DFT results

formula & case & functional & remark & length of the newly formed C-Hf bond in the product [Å] \\
\hline
HfF$_4$ surface with (100) orientation & ligand transfer F* + Al(CH3)3 → CH3* + AlF(CH3)2, which hands CH3 to a top Hf atom (originally bonded to 6 F; already with 1 CH3 in place of as many F), 1.52 nm² supercell & r2SCAN+rVV10 & the product has a lower form & 2.22 \\